r2SCAN predicts that an Er_Si center in 3C-SiC (zero net charge, N↑ − N↓ = 1) has a d_Er–C (3 nearest C) of 2.19 Å, a harmonic erbium–carbon stretch constant for the 3 closest carbon atoms of 12.3 eV/Å², a 4th shortest Er–C interatomic distance of 2.21 Å and an Er–C stretching force constant for the 4th nearest C atom of 10.2 eV/Å².